| Formula | Space group | Case | Method | Remark | ¹⁷⁷Hf Fermi contact hyperfine interaction [MHz] | ¹⁷⁷Hf anisotropic hyperfine parameter b (A∥ = a + 2b) [MHz] |
|---|---|---|---|---|---|---|
| monoclinic hafnium dioxide | P21/c, monoclinic | Rh replacing Hf (Rh_Hf), charge +2, spin 3/2, about C1 symmetry, nucleus: Hf with 7 O at 2.02 to 2.27 Å, 3.88 Å from the atom with the most spin | r²SCAN on HSE06 geometries | hardly checked against measurements for such a metal; a lower, rearranged state exists; the isotropic part lacks core polarization | -5.24 | -0.18 |